Calculated properties

r²SCAN predicts that Ca2SnGeTe4 (space group Cm) has an optical dielectric constant of 13.77, a lowest zone-center optical phonon frequency of 49 cm⁻¹ and a top of the phonon spectrum at Γ with the LO–TO correction applied of 205 cm⁻¹.